DFT results

Ga-doped wurtzite Zn₀.₆₇Mg₀.₃₃O with Ga on 12.5% of cation sites and charge-compensating vacancies on 6.25% of cation sites, unstressed, disorder represented by a single Zn₂₃Mg₁₆Ga₆O₄₈ quasirandom cell
functional: r2SCAN+rVV10
volume per cation site: 23.18 Å³
c/a ratio: 1.562
mean internal parameter u: 0.3981

zinc-blende aluminum arsenide (No. 216), Fe_Al defect, charge state 0, 5 unpaired spins, defect concentration 1e20 cm⁻³
functional: PBEsol (partly with r2SCAN force constants) + T-matrix and Boltzmann transport
remark: the same calculation in r2SCAN missed its lab check; leaves out scattering by the defect's spin or reorientation
mean phonon-defect scattering rate from the force-constant change alone (0.5 THz): 0.016 ns⁻¹
mean phonon-defect scattering rate from the force-constant change alone (1 THz): 0.30 ns⁻¹
mean phonon-defect scattering rate from the force-constant change alone (1.5 THz): 1.8 ns⁻¹
mean phonon-defect scattering rate from the force-constant change alone (2 THz): 7.9 ns⁻¹
mean phonon-defect scattering rate from the force-constant change alone (3 THz): 30 ns⁻¹
mean phonon-defect scattering rate from the force-constant change alone (4 THz): 37 ns⁻¹

L10 TiGa
functional: RPBE + Boltzmann transport with electron-phonon scattering
remark: the same calculation in r2SCAN missed its lab check
phonon-limited resistivity at 295 K (along a): 13.9 μΩ cm
phonon-limited resistivity at 295 K (along c): 31.0 μΩ cm
phonon-limited resistivity at 295 K (from the conductivity's mean over directions): 17.0 μΩ cm
electron mean free path at 295 K, as ρλ over the phonon-limited resistivity: 5.60 nm

α-gallium nitride, V_Ga defect, charge -1, spin 1, about Cs symmetry, nucleus: Ga with 4 N at 1.87 to 2.01 Å, 4.68 Å from the atom with the most spin
functional: PBEsol on HSE06 geometries
remark: the isotropic part lacks core polarization
isotropic ⁶⁹Ga hyperfine coupling a: -10.5 MHz
axial ⁶⁹Ga hyperfine coupling b (A∥ = a + 2b): 1.07 MHz

the Σ13 (31-40)[0001] symmetric tilt grain boundary in hcp Hf
functional: LAK + Landauer transport
remark: the same calculation in r2SCAN missed its lab check; may depend on the cell's size
specific resistance: 5.55 fΩ m²
mean electron reflection probability: 73.8 %
Landauer conductance per area: 0.1330 ×10¹⁵ S/m²

rock-salt phase of AlN containing 2.08 at.% Zn (cation basis) and 2.08 at.% O (anion basis), unstressed, disorder represented by a single Al₄₇ZnN₄₇O quasirandom cell
functional: HSE06 on r2SCAN+rVV10 geometries
remark: the same calculation in r2SCAN+rVV10 missed its lab check
energy relative to the wurtzite phase: 301.4 meV per formula unit

clean W(110), reaction CHO2* → CHO* + O* at a full inhibitor layer of HCOOH (bound by HCOOH → CHO2* + ½ H2; 7.4 per nm²), A = 1.48 nm² per cell
functional: rev-vdW-DF2//r2SCAN+rVV10
remark: r2SCAN+rVV10 missed its lab check on layers' densities and losses; the products may lie far above their lowest places
reaction energy (to the adsorbed products): 1.58 eV

gas-phase reaction Ir(hfac)(chd) + H2 → IrH(chd) + Hhfac, chd: 1,3-cyclohexadiene, hfac: hexafluoroacetylacetonato
functional: transition-state theory on ωB97M-V//PBE0-D3(BJ)
remark: not checked against measurements; the saddle lies below the separated products; oxidative addition wasn't searched
log10 of the rate per molecule in s⁻¹ under 100 Pa of the co-reactant (200 °C): -8.4
log10 of the rate per molecule in s⁻¹ under 100 Pa of the co-reactant (300 °C): -5.0
log10 of the rate per molecule in s⁻¹ under 100 Pa of the co-reactant (400 °C): -3.4

gas-phase reaction Ga(dmp)3 → Ga(dmp)2 + dmp, dmp: 3-dimethylaminopropyl
functional: a collision-limit estimate on PBE0-D3(BJ)
remark: not checked against measurements
log10 of an upper bound on the high-pressure rate constant in s⁻¹ (200 °C): -10.8
log10 of an upper bound on the high-pressure rate constant in s⁻¹ (300 °C): -5.0
log10 of an upper bound on the high-pressure rate constant in s⁻¹ (400 °C): -1.0

β-Si3N4 (P63/m), interstitial Si, charge -1, spin 1/2, about Cs symmetry, nucleus: Si with 4 N at 1.72 to 1.80 Å, 2.84 Å from the atom with the most spin, mean of 2 alike
functional: DD-PBE0 on HSE06 geometries
remark: the isotropic part lacks core polarization
isotropic ²⁹Si hyperfine coupling a: -6.61 MHz
axial ²⁹Si hyperfine coupling b (A∥ = a + 2b): -0.42 MHz

Ir(CO)₃* → Ir(CO)₂* + CO* on Ir(211)
functional: rev-vdW-DF2
Ir-C distance in the transition state (breaking bond): 2.34 Å
magnitude of the transition state's imaginary frequency (rigid slab): 182 cm-1
net Bader charge on the adsorbate in the transition state: -0.25 e
zero-point correction to the forward barrier: -0.02 eV

the gas-phase abstraction WF6 + SiH3 → WF5 + SiH3F
functional: ωB97X-D3(BJ)
Hirshfeld charge on the W in the first product: 0.94 e
Si-F distance (new bond in the second product): 1.61 Å
Si-F Mayer bond order (new bond in the second product): 1.06
Hirshfeld charge on the Si in the second product: 0.43 e

gas-phase ion-pair formation e⁻ + CH2tBu → tBu⁺ + CH2⁻ + e⁻, parent molecule: neopentyl radical
functional: r2SCAN-D4//ωB97X-D3(BJ)
remark: not checked against measurements
thermochemical threshold energy at 0 K: 9.96 eV

gas-phase dissociation InMeF2 → InF2 + CH3
functional: ωB97M-V//ωB97X-D3(BJ)
remark: not checked against measurements
bond dissociation energy at 0 K: 2.75 eV

BaZn₅ (No. 63), structure relaxed with r2SCAN, axes chosen so that a > b > c
functional: PBEsol
ballistic conductance per area (across the (001) plane): 0.446 ×10¹⁵ S/m²
ballistic conductance per area (across the (100) plane): 0.333 ×10¹⁵ S/m²
ballistic conductance per area (across the (010) plane): 0.373 ×10¹⁵ S/m²
ballistic conductance per area (across the (110) plane): 0.357 ×10¹⁵ S/m²
ballistic conductance per area (across the (101) plane): 0.432 ×10¹⁵ S/m²
ballistic conductance per area (across the (011) plane): 0.429 ×10¹⁵ S/m²

antipolar Pbca phase of HfO₂ with Ca substituted on 3.12% of the cation sites and 1.56% of the O sites vacant for charge compensation, on a (001) polar-phase template at -3% epitaxial strain, in its own energetically favored orientation, one Hf₃₁CaO₆₃ quasirandom configuration
functional: r2SCAN+rVV10
volume per cation site: 32.61 Å³
mean in-plane stress (positive if tensile): -4.3 GPa